Q: What does r2SCAN+rVV10 give for one adsorbed W atom on the bare (100) surface of TiC?
A: The shortest adatom–C bond length at the global-minimum site is 1.93 Å, the elevation above the unadsorbed surface's outermost atom at the energetically lowest site is 1.61 Å, the Bader charge at the most stable site is 0.62 e and the abs(ms) of the adatom from Hirshfeld partitioning, lowest-energy adsorption site is 0.00 Bohr magnetons.